Simulation summary

| compound | symmetry | case | method | remark | result |
|---|---|---|---|---|---|
| Pca2₁ HfO2 with Sc on 3.12% and P on 3.12% of the cation sites | - | cell relaxed to zero stress, single Hf30ScPO64 SQS, all units switched together via the tetragonal structure | r2SCAN+rVV10 | not checked against measurements; the tetragonal structure is distorted | ferroelectric switching barrier 52.2 meV per formula unit; energy of the switched state relative to the initial state, with the dopant sites unchanged 1.6 meV per formula unit; switched charge density along c divided by two (Ps) 48.5 μC cm⁻² |
| Ge(110) with H termination away from the reaction site | - | reaction GeCl2(g) → GeCl2* (addition to dangling bonds; the Ge atom bridges the two sites) at two bonded surface atoms (bare Ge and bare Ge), 1.36 nm² surface cell | rev-vdW-DF2//r2SCAN+rVV10 | not checked against measurements | reaction energy from separated reactants to product -0.51 eV |
| the reaction Ni(EtCp)2(g) + H2(g) + 2 SiH4(g) → NiSi2(s) + 7 C2H4(g) | - | - | rev-vdW-DF2 | this method missed its lab check, putting depositions too far uphill | ΔE_elec of reaction -0.08 eV; free energy of reaction, ΔGr, at 200 °C and a partial pressure of 1 bar for each gas -2.19 eV; free energy of reaction, ΔGr, at 300 °C and a partial pressure of 1 bar for each gas -2.71 eV; free energy of reaction, ΔGr, at 400 °C and a partial pressure of 1 bar for each gas -3.21 eV |
| zinc-blende Si0.5Ge0.5 | F-43m | pair made of substitutional Sb on the Si site and substitutional B on the Si site, an ordered alloy, charge 0, Cs symmetry, local vibrational mode: the 3rd highest of 3 | DFT (r2SCAN) | - | harmonic frequency ω 541 cm-1; harmonic frequency calculated in the 64-atom host supercell with one k-point 529 cm-1; harmonic LVM frequency for ¹⁰B instead of ¹¹B at the defect B site 566 cm-1 |
| amorphous 10:1:1 indium-gallium-zinc oxide | - | O atom (bonded to 4 In; 3.95 Å from the defect) at interstitial H (charge -1; as H on metal; nearest metals In at 1.9 Å, In at 2.2 Å, Ga at 2.9 Å, Zn at 2.9 Å and In at 3.1 Å) | DFT (r2SCAN) | not checked against measurements; a learned potential made the glass; usually not the lowest form at this charge; without the cell's charged background, about 0.2 eV higher per unit of positive charge; with the core hole its sign may differ | initial-state ΔBE(O 1s) vs. the O mean in the defect-free film 0.20 eV; initial-state O 1s core-level binding energy shift relative to the same atom in the defect-free structure 0.15 eV |
| wurtzite ZnS with 41.7% Ca on the cation sublattice | - | cell and ions relaxed to zero stress, single Zn28Ca20S48 SQS cell | hybrid DFT (HSE06) | this method missed its lab check | computed bandgap (counting any defect levels) 3.28 eV |
| Si dangling bond (backed by three Si) with added F near the interface of HfO2/SiO2 on Si(001) (model 2) | - | 0.8 Å deep in Si, interface 1, top SiO2/Si(001) interface | hybrid DFT (HSE06) | one site in one model; the site was built around H, so may be tight; a lower structure may be missing; not checked against measurements | reaction energy ΔE for passivation with a reservoir of F2 molecules (Fermi level in the middle of the silicon band gap, negative when exothermic) -4.92 eV; reaction energy ΔE of defect + HF → passivated defect + 1/2 H2 (Fermi level at Si midgap, negative when exothermic) -2.01 eV |
| the aqueous reaction H3PO4 + Sn(OH)(CH3)2(OSn(OH)2(CH3)) → Sn(OH)(CH3)2(OP(O)(OH)2) + Sn(OH)3(CH3) | - | undissociated molecules at 1 mol/L in pure water, no explicit solvent | ωB97M-V/SMD//B3LYP-D4 | checked against only a few measurements | ΔG of reaction (25 °C) -44.8 kJ/mol; electronic reaction energy ΔE -35.9 kJ/mol |
| Ta4N3 | I4/mmm | V migration by the interstitial mechanism, vacancy-ordered rock-salt structure | DFT (r2SCAN) | - | QTAIM charge of V in the ground-state configuration 0.45 e; magnetic moment of V in the lowest-energy state 0 Bohr magnetons; ΔV_rel (ground state) 14.3 Å3; shortest V–N interatomic distance in the most stable configuration 2.18 Å; shortest V–Ta interatomic distance in the most stable configuration 2.27 Å |
| rutile TiO2 | - | substitutional Mn on the Ti site, charge +1, spin 2, about C1 symmetry, nucleus: Ti with 6 O at 1.91 to 2.07 Å, 2.92 Å from the atom with the most spin, mean of 2 alike | DD-PBE0 on HSE06 geometries | not checked against measurements; a lower, rearranged state exists | CQ(⁴⁷Ti) -21.8 MHz |
| Sb in place of one Mo atom 0.7 Å below the Mo(111) surface | - | Sb relaxes off the site | rev-vdW-DF2 | - | z(Sb) − z(top atoms of clean surface) 0.16 Å; off-site displacement of Sb 0.89 Å; closest antimony–molybdenum contact distance 2.74 Å; Bader effective charge of Sb -0.40 e; maximum displacement of the host atoms 0.17 Å |
| Si3H8 on Si-terminated CoSi2(111) with 9.0 Cl atoms per nm² preadsorbed | - | surface cell area 1.12 nm² | rev-vdW-DF2 | this method missed its lab check on clean surfaces; the surface itself rearranges; may include a further rebuilding of the surface | adsorption energy, with more negative values meaning stronger binding -0.37 eV; coverage-induced change in adsorption energy from the clean surface (positive if weaker) 0.15 eV |
| MnCl2(10-14) facet | - | reaction Mn* + Cl* + iPrOH(g) → Mn(OiPr)* + HCl(g) at a top Mn atom (originally bonded to 5 Cl), 1.58 nm² surface cell | HSE06-D3(BJ)//r2SCAN+rVV10 | not checked against measurements | ΔE_uptake of the ligand 0.59 eV |
| α-cristobalite SiO2(101) with 4.9 single silanols per nm² | - | Cl atom (in Cl3HSW; bonded to W; accepting 2 H bonds from O; one of 3 alike) of the adsorbed product of the step O-WCl4* + H2S → O-WCl3(SH)* + HCl (earlier: WCl5 binds at O-H and loses Cl as HCl), coverage 0.61 per nm² | r2SCAN ΔSCF on r2SCAN+rVV10 geometries | not checked against measurements; the product may have lower forms | Cl 2p3/2 binding energy shift relative to Cl bonded to H in gas-phase HCl -2.23 eV; Cl 2p3/2 BE shift, initial-state part (reference: Cl bonded to H in gas-phase HCl) 0.18 eV; Cl 2p3/2 BE shift due to final-state effects, referenced to Cl bound to H in HCl vapor -2.41 eV |
| amorphous HfO2 with a surface OH density of 6.7 nm⁻² | - | band of the Hf-Cl stretch of Cl bonded to Hf (one mode per cell) at the reacting site after the step O-H* + O-HfCl3* → (O)2HfCl2* + HCl (earlier: HfCl4 binds at O-H and loses Cl as HCl), cell area 1.2 nm² | DFT (PBEsol) | such values missed their lab check in r2SCAN+rVV10; one small patch, and a learned potential made the glass; the product may have lower forms; less sure, as it couples to atoms that were held | harmonic frequency ω 309 cm-1 |
| perovskite KNbO3 | - | (111) film at -2% biaxial strain, space group R3m, pseudocubic axes a ≤ b ≤ c | DFT (PBEsol) | the same calculation in r2SCAN+rVV10 missed its lab check; the cell is polar, so this may be a frozen ferroelectric's response; r2SCAN+rVV10 missed a lab check of how strain shifts anatase's soft mode | frequency of the soft mode polarized along a 181 cm-1; soft-mode frequency along the b axis 181 cm-1; soft phonon frequency for polarization along c 181 cm-1; proportion of the ionic dielectric response along a arising from the soft phonon 0.49; proportion of the ionic dielectric response along b arising from the soft phonon 0.49; fractional soft-mode contribution to ε_ion along c 0.49 |
| diamond cubic Si | Fd-3m | pair made of substitutional Te and substitutional In, charge 0, spin 1/2, about C3v symmetry, nucleus: Si with 4 Si at 2.35 to 2.36 Å, 3.63 Å from the atom with the most spin, mean of 6 alike | DD-PBE0 on HSE06 geometries | the cell is far too small for this state; the isotropic part lacks core polarization | ²⁹Si isotropic hf coupling (Axx + Ayy + Azz)/3 -10.4 MHz; axial component b of the ²⁹Si hyperfine tensor (A∥ = a + 2b) -0.49 MHz |
| polar orthorhombic (Pca21) Hf0.5Zr0.5O2 with La on 3.12% of the cation sites and F on 1.56% of the anion sites | - | stress-free, one quasi-random Zr16Hf15LaO63F cell, uniform polarization reversal through the tetragonal structure | r2SCAN+rVV10 | - | volume per cation at the transition state 33.98 Å3; computed bandgap (at the transition state) 4.78 eV |
| amorphous TiSi2O6 | - | reaction Si-O + H2O → Si-OH + H-O of one molecule with one Si-O bond, at one 1.61 Å bond picked as typical, with the attacked Si bonded to 4 O, and the leaving O to 2 Si at an angle of 134° to the bond | r2SCAN+rVV10 | this method missed its lab check on reaction energies; a learned potential made the glass; other bonds change too; the search is unsure in glasses with a metal; the attacked bond doesn't fully break; counted from a lower form of the glass | reaction energy relative to the gas-phase molecule and the pristine glass (negative = exothermic) 0.26 eV |
| unsupported 6-cation-layer (010) slab cleaved from ferroelectric o-ZrO2 (Pca21) | - | top and bottom surfaces each with 2 adsorbed H2O per 27 Å² cell, polar direction c | PBEsol on r2SCAN+rVV10 geometries | the same calculation in r2SCAN+rVV10 missed its lab check; the bare film is only metastable | ΔE_ads per H2O vs. the bare slab (exothermic if negative) -1.576 eV |
| 2H-MoS2 | - | pair made of substitutional Nb on the Mo site and substitutional F on the S site, 2H polytype, at the measured lattice, charge 0, atom: F with 2 Mo at 2.21 Å, 1 Nb at 2.22 Å and 1 S at 2.82 Å, part of the defect | PBEsol ΔSCF on r2SCAN geometries | such values missed their lab check, which had only other elements | F 1s BE shift referenced to the fluorine-on-sulfur defect with charge -1 2.17 eV |
| dissociation of Al(CH3CH(CH2)CH3)2(Me-amd)* into Al(CH3CH(CH2)CH3)(Me-amd)* and CH3CH(CH2)CH3* on Al/Ru-terminated RuAl(110) | - | Me-amd: N,N'-dimethylacetamidinate | optB88-vdW//rev-vdW-DF2 | the same calculation in rev-vdW-DF2 missed its lab check | activation barrier relative to the adsorbed reactant 0.49 eV; Ea,app (from the gas-phase reactant) -2.10 eV |
| loss of one H atom from adsorbed CH3CHCH to the surface, forming CH2CHCH* and H*, on Al-terminated NiAl(100) | - | - | RPBE//rev-vdW-DF2 | not checked against measurements | ΔrE for separately adsorbed species -0.34 eV |
| Al2O3/Al0.25Ga0.75N(0001) with N_O near the interface | - | Ga-face (0001) Al0.25Ga0.75N/a-Al2O3 interface 1, site 2.8 Å into the Al2O3, bonded to 4 Al | HISS | one site in one model; a metastable level in HSE06; the same calculation in HSE06 missed its lab check | 0/-1 CTL relative to the Al0.25Ga0.75N VBM 1.39 eV |
| formation of CH3Si(CH3)2SiCl2CH3 from Si(CH3)4 and SiCl2 via gas-phase insertion | - | - | transition-state theory with Eckart tunneling on CCSD(T)//ωB97X-D3(BJ) | the same calculation in ωB97M-V missed its lab check on rates; may be far slower at low pressure | log₁₀ of the rate coefficient in cm³ molecule⁻¹ s⁻¹ at 100 °C in the high-pressure limit -30.9; log₁₀ of the rate coefficient in cm³ molecule⁻¹ s⁻¹ at 200 °C in the high-pressure limit -27.6; log₁₀ of the rate coefficient in cm³ molecule⁻¹ s⁻¹ at 300 °C in the high-pressure limit -25.3; log₁₀ of the rate coefficient in cm³ molecule⁻¹ s⁻¹ at 400 °C in the high-pressure limit -23.7 |
| gaseous NbPhF4 | - | name: tetrafluoro(phenyl)niobium | r2SCAN-D4//ωB97X-D3(BJ) | not checked against measurements | vertical IE 9.60 eV; adiabatic ionisation energy 9.18 eV; EA_vert 1.05 eV; adiabatic electron affinity 1.57 eV; anion vertical detachment energy 1.97 eV |
| uncovered (110) face of tungsten | - | F atom (in F4W; bonded to W, and to W of the surface; F-W 1.99 Å, F-surface W 2.12 Å) of the adsorbed product of the step WF5* → WF4* + F* (earlier: WF6 dissociates at its bond to F), adsorbate coverage of 0.88 per nm² | PBEsol ΔSCF on r2SCAN+rVV10 geometries | not checked against measurements; the product may have lower forms | ΔBE(F 1s) vs. F bonded to W in WF6(g) (adsorbate-free surface work function Φ added) -3.15 eV |
| short-circuited Ni/o-HfO2/Ni heterostructure (polar Pca2_1 phase, all layers (111)-oriented) | - | single-domain slab with 6 cation planes, fcc nickel strained to fit it, atomically abrupt interfaces, polarization measured from the cubic fluorite structure | LDA on r2SCAN+rVV10 geometries | the same calculation in HSE06 missed its lab check | electron barrier height for polarization directed away from the interface 1.73 eV; Schottky barrier for electrons ΦBn (P toward the contact) 1.74 eV; hole SBH at the interface on the tail side of the polarization vector 2.54 eV; hole injection barrier at the electrode to which the polarization points 2.53 eV |
| adsorbate-free GaN(10-10) at an in-plane lattice strain of −1.5% | - | reaction NH3(g) → NH2* + H* (dissociative adsorption; NH2 goes to the Ga atom and H to the N atom) at two bonded surface atoms (bare Ga and bare N), 1.28 nm² surface cell | r2SCAN+rVV10 | a state may be no true minimum | formed N-Ga bond length in the final state (FS) 1.86 Å; formed H-N bond length in the final state (FS) 1.02 Å |
| amorphous In-Ga-Zn oxide (In:Ga:Zn = 1:3:6) | - | Ga atom (bonded to 4 O; 3.86 Å from the defect) at interstitial H (charge -1; as a hydroxyl; nearest metals Ga at 2.3 Å, Zn at 2.3 Å, Zn at 2.6 Å, Zn at 2.7 Å and Zn at 2.8 Å) | DFT (r2SCAN) | not checked against measurements; a learned potential made the glass; metals trap two of the electrons, and in HSE06 such forms are almost never as stable as charge +1; without the cell's charged background, about 0.2 eV higher per unit of positive charge; with the core hole its sign may differ | initial-state ΔBE(Ga 1s) vs. the Ga mean in the defect-free film 0.09 eV; initial-state Ga 1s core-level binding energy shift relative to the same atom in the defect-free structure 0.07 eV |
| amorphous In-Ga oxide (In:Ga = 3:1) | - | In atom (bonded to 5 O; 2.85 Å from the defect) at interstitial H (charge -1; as a hydroxyl; nearest metals In at 2.6 Å, In at 2.6 Å, In at 2.9 Å, In at 3.2 Å and In at 3.5 Å) | HSE06 on r2SCAN geometries | such values missed their lab check, which had only other elements; a learned potential made the glass; metals trap two of the electrons, and in HSE06 such forms are almost never as stable as charge +1; the sign means little, as η is near 1 | C_Q(¹¹⁵In) 261 MHz |
| gas-phase protolysis MoO2(acac)2 + CH3CH(CH3)OH → MoO2(CH3CH(CH3)O)(acac) + Hacac | - | Hacac: acetylacetone (enol), acac: acetylacetonate | ωB97M-V//ωB97X-D3(BJ) | this method missed its lab check on transition metals' reaction enthalpies | enthalpy of reaction at 298 K 24.1 kJ/mol; ΔrG(100 °C, 1 bar) 18.1 kJ/mol; ΔrG(200 °C, 1 bar) 17.0 kJ/mol; ΔrG(300 °C, 1 bar) 16.0 kJ/mol; ΔrG(400 °C, 1 bar) 15.1 kJ/mol |